r2SCAN meta-GGA predicts that V3BiSb (space group R-3m) has a density of states within about 0.4 eV of the Fermi level of 0.820 states/eV per atom and an energy of mixing from V3Sb2 and V3Bi2 in the R-3m structure of 27.44 meV/atom.